First-principles data

Task: estimate the PBEsol result for the (100) surface of Ni3Fe (Pmmn) (8.0 Å film).
Answer: net magnetization 1.17 μB/atom